thermal Ru ALD on Ru(101̄1) using (ethylbenzene)(1,3-butadiene)Ru(0) and N₂H₄ (doses: 10 Pa for 2 s then 100 Pa for 10 s, with 5 s purges, PhEt: ethylbenzene) was studied in a mean-field microkinetic model on rev-vdW-DF2 (worse than guessing on published processes) (remark: this model missed its lab check; the precursor already loosens a ligand as it lands; the model has no sink for the precursor's carbon, so any that stays limits growth; no sign that the precursor is stable; rests on which adsorbates are assumed to crowd each other; the precursor may go on decomposing, so the real window may end far lower; the film may be impure; by-products leave only because the model's crowding weakens their binding), where its highest temperature of the ALD window (scanned from 50 to 400 °C) equals 400 °C.